{"compound": "Ta7Cr", "space_group": "R-3m", "method": "hybrid DFT (HSE06)", "near-Fermi-level density of states (DOS, window half-width ≈ 0.4 eV) [states/eV per atom]": 1.002}
{"compound": "BaCa", "space_group": "R-3m", "system": "Y on the Ca site (YCa), 1 in 16", "method": "DFT (LDA)", "near-Fermi-level density of states (DOS, window half-width ≈ 0.4 eV) [states/eV per atom]": 1.574}
{"compound": "PtNi2Si3", "space_group": "R3m", "system": "neutral Pt vacancy (VPt), 24-atom cell", "method": "N12", "near-Fermi-level density of states (DOS, window half-width ≈ 0.4 eV) [states/eV per atom]": 0.406}
{"compound": "Ag7In", "space_group": "Fm-3m", "system": "Cd on the In site (CdIn), 1 in 4", "method": "hybrid DFT (HSE06)", "near-Fermi-level density of states (DOS, window half-width ≈ 0.4 eV) [states/eV per atom]": 0.219}
{"compound": "Fe3Ni", "space_group": "Pm-3n", "system": "Pt on the Ni site (PtNi), 25% Pt", "method": "SOGGA", "near-Fermi-level density of states (DOS, window half-width ≈ 0.4 eV) [states/eV per atom]": 1.009, "spin polarisation in the vicinity of the Fermi level [%]": -39.28, "total spin moment per cell [μ_B]": 33.03, "largest local magnetic moment (spin contribution) [μ_B]": 2.526}
{"compound": "V3N2", "space_group": "R-3c", "system": "neutral N vacancy (Vac_N), 40-atom cell", "method": "DFT (r2SCAN)", "near-Fermi-level density of states (DOS, window half-width ≈ 0.4 eV) [states/eV per atom]": 0.638}
{"compound": "ScHf5N5", "space_group": "P-1", "method": "vdW-DF-cx", "near-Fermi-level density of states (DOS, window half-width ≈ 0.4 eV) [states/eV per atom]": 0.322}
{"compound": "Hf4Zr3C2N5", "space_group": "I4mm", "system": "P substituting for N (site 5 of 5), 20% P", "method": "r2SCAN+SOC", "near-Fermi-level density of states (DOS, window half-width ≈ 0.4 eV) [states/eV per atom]": 0.277}
{"compound": "PdCoIn4", "space_group": "P4/mmm", "method": "hybrid DFT (HSE06)", "near-Fermi-level density of states (DOS, window half-width ≈ 0.4 eV) [states/eV per atom]": 0.421, "Hill-averaged shear modulus G_H [GPa]": 35.83, "Hill-averaged Young's modulus [GPa]": 95.13, "elastic tensor component C11 [GPa]": 138.2, "elastic tensor component C12 [GPa]": 68.97, "elastic tensor component C13 [GPa]": 69.07}
{"compound": "Co3Ag", "space_group": "P-6m2", "method": "DFT (PBEsol)", "near-Fermi-level density of states (DOS, window half-width ≈ 0.4 eV) [states/eV per atom]": 0.964, "spin polarisation in the vicinity of the Fermi level [%]": -56.30, "largest local magnetic moment (spin contribution) [μ_B]": 1.626}
{"compound": "CaMgCu", "space_group": "Pbcm", "system": "Al on the Mg site (AlMg), 1 in 8", "method": "DFT (r2SCAN)", "near-Fermi-level density of states (DOS, window half-width ≈ 0.4 eV) [states/eV per atom]": 0.479}
{"compound": "TiNb15", "space_group": "Pm-3m", "method": "hybrid DFT (HSE06)", "near-Fermi-level density of states (DOS, window half-width ≈ 0.4 eV) [states/eV per atom]": 1.200}
{"compound": "Co2PdNi2", "space_group": "R3m", "system": "Li substituting for Pd, 14.3% Li", "method": "vdW-DF2", "near-Fermi-level density of states (DOS, window half-width ≈ 0.4 eV) [states/eV per atom]": 1.231, "spin polarisation in the vicinity of the Fermi level [%]": -61.37, "total spin moment per cell [μ_B]": 32.7, "largest local magnetic moment (spin contribution) [μ_B]": 1.672}
{"compound": "Ru3CoNiAl5", "space_group": "P4mm", "system": "neutral Ru vacancy (VRu) (next to 8 Al, 1 Co and 5 Ru), 40-atom cell", "method": "vdW-DF-cx", "near-Fermi-level density of states (DOS, window half-width ≈ 0.4 eV) [states/eV per atom]": 0.545}
{"compound": "Sc3TiPd4", "space_group": "Fmmm", "method": "MS-PBEl", "near-Fermi-level density of states (DOS, window half-width ≈ 0.4 eV) [states/eV per atom]": 0.807}
{"compound": "La2PdZnAs2O2", "space_group": "P-4m2", "system": "Sn on the As site (SnAs), 1 in 8", "method": "r2SCAN+rVV10+SOC", "near-Fermi-level density of states (DOS, window half-width ≈ 0.4 eV) [states/eV per atom]": 0.314}